First-principles data

Calculations on Zr3ScO (space group Pm-3m, no. 221) with r²SCAN yield an elastic shear modulus of 63 GPa and a Young's modulus (Y) of 160 GPa.